DFT results

HSE gives the Sc–Cl complex (Sc_Si–Cl_C) in 4H-SiC in P6₃mc, #186 (4H polytype, charge +1, spin 1/2, on the quasi-cubic site of C and the quasi-cubic site of Si, about Cs symmetry, nucleus: Si with 4 C at 1.88 to 1.90 Å, 3.31 Å from the atom with the most spin) (remark: the isotropic part lacks core polarization) an isotropic ²⁹Si hyperfine parameter A_iso of -82.2 MHz and an A_dip(²⁹Si) (A∥ = A_iso + 2A_dip) of -2.14 MHz.